Simulation summary

| crystal | space group | system | theory | calculated band gap [eV] |
|---|---|---|---|---|
| Al1 Ga1 Ni1 Pt2 Ti1 | Pmm2, No. 25 | 2/2 superlattice | HSE12 | 0.00 |
| MnCu2Ag2ZnAl2 | P4mm | 1 + 1 superlattice | vdW-DF-cx | 0.00 |